formula & system & theory & remark & defect relaxation volume for q = 0 [Å³] & formation energy sensitivity to equibiaxial tensile strain in the (001) plane for the defect with charge 0, ∂E$_{form}$/∂ε [meV/%] & slope of defect formation energy vs. axial tensile strain, uniaxial stress in the [100] direction, q = 0 [meV/%] \\
\hline
monoclinic hafnium dioxide & defect pair of interstitial O and Ti substituting for Hf, energetically preferred configuration in each charge state & HSE & not checked against measurements & -3.3 & 84 & 64 \\